- Sc8Zr4In in C2/m: r²SCAN number of interstitial electrons per formula unit 0.07
- Mg2Co3 in C2/m: r²SCAN number of interstitial electrons per formula unit 0.04
- Y5Ni2Sb in I4/mcm, #140: r²SCAN number of interstitial electrons per formula unit 0.12
- Y4Mg in R-3m, #166: r²SCAN number of interstitial electrons per formula unit 0.32
- Sc4CoZn in F-43m, #216: r²SCAN number of interstitial electrons per formula unit 0.28
- Mg5Zr in P-1: r²SCAN number of interstitial electrons per formula unit 0.15
- Zr2Ag3 in P4/nmm, #129: r²SCAN number of interstitial electrons per formula unit 0.09
- Y5GeSi2 in I4/mcm, #140: r²SCAN number of interstitial electrons per formula unit 0.14
- Ba6Ga2Bi in Immm, #71: r²SCAN number of interstitial electrons per formula unit 0.23
- Sc3Ag4 in I4/mmm, #139: r²SCAN number of interstitial electrons per formula unit 0.11
- Ba2Ni2Si in R-3m, #166: r2SCAN+rVV10 number of interstitial electrons per formula unit 0.11
- Y8RuGa2 in C2/m, #12: r²SCAN number of interstitial electrons per formula unit 0.17